manganese tin sulfide MnSnS$_3$ in #62 / r2SCAN+rVV10 / 1D u$_{rms}$(Mn) at 298 K: 0.105 Å / 1D u$_{rms}$(Sn) at 298 K: 0.160 Å / 1D u$_{rms}$(S) at 298 K: 0.120 Å
Sc3PdAu2In3 in P-62m / r²SCAN / 1D u$_{rms}$(Sc) at 298 K: 0.092 Å / 1D u$_{rms}$(Pd) at 298 K: 0.092 Å / 1D u$_{rms}$(Au) at 298 K: 0.097 Å / 1D u$_{rms}$(In) at 298 K: 0.087 Å
manganese gallium molybdenum oxide MnGaMoO$_6$ in #102 / r2SCAN+U / 1D u$_{rms}$(Mn) at 298 K: 0.051 Å / 1D u$_{rms}$(Ga) at 298 K: 0.060 Å / 1D u$_{rms}$(Mo) at 298 K: 0.052 Å / 1D u$_{rms}$(O) at 298 K: 0.067 Å
UO2Cl2 in Pnma / r²SCAN / 1D u$_{rms}$(U) at 298 K: 0.098 Å / 1D u$_{rms}$(O) at 298 K: 0.138 Å / 1D u$_{rms}$(Cl) at 298 K: 0.143 Å
Li2EuSiO4 in P3121 / r²SCAN / 1D u$_{rms}$(Li) at 298 K: 0.100 Å / 1D u$_{rms}$(Eu) at 298 K: 0.077 Å / 1D u$_{rms}$(Si) at 298 K: 0.064 Å / 1D u$_{rms}$(O) at 298 K: 0.082 Å
barium molybdenum oxide BaMoO$_4$ in #141 / r²SCAN / 1D u$_{rms}$(Ba) at 298 K: 0.121 Å / 1D u$_{rms}$(Mo) at 298 K: 0.118 Å / 1D u$_{rms}$(O) at 298 K: 0.155 Å
natrolite (Na$_2$Al$_2$Si$_3$O$_{10}$·2H$_2$O) / r²SCAN / 1D u$_{rms}$(Na) at 298 K: 0.124 Å / 1D u$_{rms}$(Al) at 298 K: 0.077 Å / 1D u$_{rms}$(H) at 298 K: 0.201 Å / 1D u$_{rms}$(Si) at 298 K: 0.077 Å / 1D u$_{rms}$(O) at 298 K: 0.117 Å
LaPS$_4$ in #142 / r2SCAN+rVV10 / 1D u$_{rms}$(La) at 298 K: 0.103 Å / 1D u$_{rms}$(P) at 298 K: 0.100 Å / 1D u$_{rms}$(S) at 298 K: 0.116 Å
lithium zirconium nitride Li$_2$ZrN$_2$ in #164 / r²SCAN / 1D u$_{rms}$(Li) at 298 K: 0.093 Å / 1D u$_{rms}$(Zr) at 298 K: 0.061 Å / 1D u$_{rms}$(N) at 298 K: 0.064 Å
strontium palladium fluoride Sr$_2$PdF$_6$ in #64 / r²SCAN / 1D u$_{rms}$(Sr) at 298 K: 0.089 Å / 1D u$_{rms}$(Pd) at 298 K: 0.086 Å / 1D u$_{rms}$(F) at 298 K: 0.117 Å
CaScB$_2$O$_6$ in #148 / r²SCAN / 1D u$_{rms}$(Ca) at 298 K: 0.100 Å / 1D u$_{rms}$(Sc) at 298 K: 0.096 Å / 1D u$_{rms}$(B) at 298 K: 0.091 Å / 1D u$_{rms}$(O) at 298 K: 0.104 Å
half-Heusler CoHfSb in #216 / r²SCAN / 1D u$_{rms}$(Hf) at 298 K: 0.059 Å / 1D u$_{rms}$(Co) at 298 K: 0.061 Å / 1D u$_{rms}$(Sb) at 298 K: 0.060 Å